First-principles data

1. InHgCl (I4/mmm, No. 139), substitutional Zn on the Hg site (Zn_Hg), 25% Zn: HSE06 (remark: doubtful: the k-mesh, or the interpolation on it, may be too coarse) D(E) averaged from about 0.4 eV below to about 0.4 eV above E_F 0.085 states/eV per atom
2. AlNi9Ta2 (P4/mmm, No. 123), substitutional Mn on the Ta site (Mn_Ta), 1 in 8: PBEsol (remark: doubtful) D(E) averaged from about 0.4 eV below to about 0.4 eV above E_F 0.510 states/eV per atom
3. Sc2SbBi (R-3m, No. 166): WC D(E) averaged from about 0.4 eV below to about 0.4 eV above E_F 0.223 states/eV per atom
4. Au3BaSi (C2/m, No. 12), substitutional Hf on the Ba site (Hf_Ba), 1 in 6: PBEsol D(E) averaged from about 0.4 eV below to about 0.4 eV above E_F 0.386 states/eV per atom
5. Cu4KS3 (P4/mmm, No. 123): GAM D(E) averaged from about 0.4 eV below to about 0.4 eV above E_F 0.534 states/eV per atom
6. ordered In2.5Ga0.5S4 (I-4, No. 82), neutral vacancy on the S sublattice (V_S) (next to 1 Ga and 3 In), 28-atom cell: v2-sregTM D(E) averaged from about 0.4 eV below to about 0.4 eV above E_F 0.170 states/eV per atom
7. Pd5CoAs (P4/mmm, No. 123), neutral vacancy on the As sublattice (V_As), 28-atom cell: PBEsol D(E) averaged from about 0.4 eV below to about 0.4 eV above E_F 0.996 states/eV per atom, net spin magnetic moment per cell 0.000 μ_B, maximum local spin moment 2.215 μ_B
8. famatinite Cu3SbS4 (I-42m, No. 121), substitutional vanadium on the Sb site, 1 in 4: r²SCAN (remark: doubtful: the average over energy may be far from the value at the Fermi level itself, and can even change the other way) D(E) averaged from about 0.4 eV below to about 0.4 eV above E_F 0.283 states/eV per atom
9. Ag2AsS3 (Cm, No. 8), substitutional Se on the S site (Se_S) (next to 2 Ag and 2 As), 1 in 15: r²SCAN+SOC D(E) averaged from about 0.4 eV below to about 0.4 eV above E_F 0.335 states/eV per atom
10. FePtPdNi (I-4m2), neutral Pt-on-Pd antisite, 32-atom cell: PBEsol D(E) averaged from about 0.4 eV below to about 0.4 eV above E_F 1.054 states/eV per atom, spin polarization around the Fermi energy -29.94 %, net spin magnetic moment per cell 34.09 μ_B, maximum local spin moment 3.089 μ_B
11. C15 Cr2Ta, substitutional Cd on the Ta site (Cd_Ta), 1 in 8: LDA (VWN) D(E) averaged from about 0.4 eV below to about 0.4 eV above E_F 0.895 states/eV per atom
12. Zn4AuCa2Si3 (P-4m2, No. 115): BEEF-vdW D(E) averaged from about 0.4 eV below to about 0.4 eV above E_F 0.262 states/eV per atom